According to r²SCAN, Sn2Si2Ge3C in R3m (remark: doubtful: it includes the strain energy of another functional's geometry) has an energy of mixing from SnSiGe2 and SnSiC2 in the R3m structure of 120.2 meV/atom.